formula, symmetry, system, experimental value, method, remark, result
GaInN2, "Cm, No. 8", -, -, DFT-PBE, -, smallest interatomic separation 1.945 Å
AgPAsI, "Pmm2, No. 25", "(110)-oriented surface, film thickness 11.0 Å", -, DFT (LDA), "doubtful: the cells may differ in a second way, such as a distortion that only some of them made, so their differences needn't come from the stated change", workfunction 5.03 eV
titanium dioxide (TiO2), "Pnma, No. 62", "(010)-oriented surface, film thickness 9.4 Å", "TiO2 (rutile, P42/mnm): mean surface energy = 2.2 J/m² (calorimetry)", LAK, doubtful: it includes the strain energy of another functional's geometry, γ_surf 0.70 J/m2
Cd2I2BrCl, -, sheet, -, DFT (LDA), -, electron affinity (EA) 4.06 eV